Simulation summary

| formula | space group | theory | result |
|---|---|---|---|
| monoclinic Hf₂TiSnS₈ | P2/m, no. 10 | revPBE | theoretical Eg (direct) 0.594 eV |
| tetragonal BaMoS₄ | I4₁/a, no. 88 | PET-OMat-S (machine-learned potential) | average volume per atom 29.1 Å3/atom |